{"compound": "gas-phase reaction Nb((CH₃)₃CN)(N(CH₃)₂)3 + N₂H₄ → Nb((CH₃)₃CNH)(N(CH₃)₂)3(NH₂NH)", "method": "ωB97X-D3(BJ)", "H-N distance (broken bond, in the product) [Å]": 2.31, "H-N Mayer bond order (broken bond, in the product)": 0.00, "Nb-N distance (new bond in the product) [Å]": 2.09, "Nb-N Mayer bond order (new bond in the product)": 1.32, "H-N distance (new bond in the product) [Å]": 1.01, "H-N Mayer bond order (new bond in the product)": 0.93}